Calculated properties

According to r2SCAN+rVV10, a zero-bias junction of FE HfO₂(001) (Pca2_1) with N-terminated HfN(111) on both sides (8 cation planes thick, rock-salt HfN strained to fit the film, abrupt single-domain model, polarization counted from cubic fluorite, at the interface that the polarization points away from) (remark: not checked against measurements; the electrode is strained by up to 5.8%; an electrode reconstructed; the film reconstructed here) has a number of contacts from film O to electrode Hf, normalized by interface area of 7.6 per nm², a length of the shortest contact between oxygen in the film and hafnium in the electrode of 1.98 angstrom, a mean interfacial bond length between film O and electrode Hf of 2.09 angstrom, a number of contacts from film Hf to electrode N, normalized by interface area of 2.5 per nm², a length of the shortest contact between hafnium in the film and nitrogen in the electrode of 2.07 angstrom and a mean interfacial bond length between film Hf and electrode N of 2.50 angstrom.